We ran r²SCAN ΔSCF on N on Se's site next to Nb on W's site in 2H-WSe2 in P63/mmc (2H polytype, at the measured lattice, charge 0, atom: Nb with 1 N at 2.02 Å and 5 Se at 2.58 to 2.62 Å, part of the defect) (remark: such values missed their lab check, which had only other elements) and found that its Nb 3d binding energy minus that of niobium substituting for tungsten in charge state -1 is 0.53 eV, its initial-state contribution to the Nb 3d core-level shift relative to substitutional Nb on the W site in charge state -1 is 0.56 eV and its final-state component of the Nb 3d CLS (vs. Nb_W with q = -1) is -0.03 eV.